Computed values

orthorhombic Ge2Si2TiW (F222) / r²SCAN / density of states within about 0.4 eV of the Fermi level: 0.314 states/eV per atom / shear modulus (Hill average): 108.7 GPa / Young's modulus (Hill average): 263.9 GPa / Poisson's ratio (Hill average): 0.214 / longitudinal speed of sound in a polycrystal: 6.032 km/s / transverse speed of sound in a polycrystal: 3.637 km/s